formula & symmetry & case & method & remark & result & expt. \\
\hline
YAgS2 & C2 & - & r2SCAN & - & enthalpy of formation -1.58 eV/atom & - \\
Sn2O3 & C2/m & (001) in-plane biaxial strain of +2% & M08-HX & - & calculated Eg^dir 5.439 eV & - \\
Hf3TiC2N2 & P4mm & - & r2SCAN & - & density of electronic states g(E) within roughly 0.2 eV on either side of the Fermi level 0.234 states/eV per atom & - \\
Mg2Si & Fm-3m & +3% biaxial strain in the (110) plane, other dimensions held & HSE06 & - & calculated Eg^dir 2.083 eV & unstrained Mg2Si (antifluorite, Fm-3m): smallest direct gap = 2.27 eV (E0 transition at k = 0, tentative assignment, electroreflectance) \\
Cs2TeI6 & Fm-3m & - & PBEsol & doubtful & directional harmonic mean hole mass ⟨1/mh*⟩⁻¹ 0.747 m₀ & - \\
TaNb3TiN5 & P3m1 & - & PBEsol & - & density of electronic states g(E) within roughly 0.2 eV on either side of the Fermi level 0.305 states/eV per atom; G_Hill 212.6 GPa; Young's modulus (Voigt–Reuss–Hill average) 524.4 GPa; elastic modulus C11 590.6 GPa; elastic modulus C12 213.4 GPa; elastic modulus C13 136.1 GPa & - \\
Sr2NiCuP2 & P-6m2 & - & r2SCAN & - & density of electronic states g(E) within roughly 0.2 eV on either side of the Fermi level 0.361 states/eV per atom; ħω_p (directional average) 3.391 eV; Drude ħω_p (ab-plane component) 4.152 eV; orientation-averaged ρλ product 26.82 10⁻¹⁶ Ω m²; in-plane ρ0 × λ (⊥ c) 17.93 10⁻¹⁶ Ω m² & - \\
MoTiSiC3 & P3m1 & - & HSE06 & - & volume 11.9 Å³/atom & - \\
YCd2SbO6 & R3 & - & r2SCAN+rVV10 & - & volume 13.0 Å³/atom & - \\
half-Heusler HfPtGe & F-43m & (111) in-plane biaxial strain of +0.8% & PBEsol & - & calculated bandgap 1.03 eV & - \\
MgGeAs2 & I-42d & at 1.5 GPa & Hartree-Fock+SOC & without LO-TO splitting & ω_max(Γ) 315 1/cm & - \\
Ba2CaAu & P4/mmm & - & r2SCAN & - & phonon contribution to the basal-plane electrical resistivity at 300 K 32.46 micro-ohm cm; ρc (phonon-limited, 300 K) 41.20 micro-ohm cm; electron-phonon coupling parameter 0.312; electron MFP at 300 K 7.008 nm & - \\